We ran r2SCAN+rVV10 on rhombohedral Y3SbS6 (#148) and found that its volume is 25.3 Å³ per atom.